Simulation summary

formula	symmetry	system	theory	remark	lowest optical-branch frequency at the BZ center (negative for an imaginary mode) [1/cm]
HgZnTe2	#115	-0.75% uniaxial deformation along [110]	Stillinger-Weber (force field)	-	63.89
AgIn2	Fm-3m	-	AM05	-	111.8
CsLi2CuS2	#187	-	PET-OMat-S (machine-learned potential)	-	-200.3
Ge2SSe	-	sheet	r2SCAN	doubtful: it relaxed to a cell whose proportions differ from the given one's by over 8%	82.66
Mg7La	#123	-1% isotropic strain within the (001) plane	PBEsol	-	80.46
Al2AsSb	#160	-	PBE+D3	-	60.68
Pb3S2Se	#164	-	LDA	-	52.72
α-quartz SiO2	#152	at 10 GPa	PBE	-	148.2
Sn3C2Ge	#36	-	PET-MAD-S 1.6 (machine-learned potential)	-	59.39
CdSnO3	C2/m	-	PBEsol	-	-83.76
ScTaO4	#115	-	PBEsol	-	-125.1
In4Se3S	#156	-	r2SCAN+D3(BJ)	-	17.73
SnO	Pmn21	+0.5% uniaxial strain along [001]	PBEsol+D3(BJ)	doubtful: it relaxed to a cell whose proportions differ from the given one's by over 8%	83.69
Ni2In3	P-3m1	-2% biaxial strain in the (0001) plane	PBE	-	110.2
IrO2	-	atomically thin sheet	LDA	-	407.8
SnGe2SiO8	#143	-	MACE-MPA-0 (machine-learned potential)	-	-77.52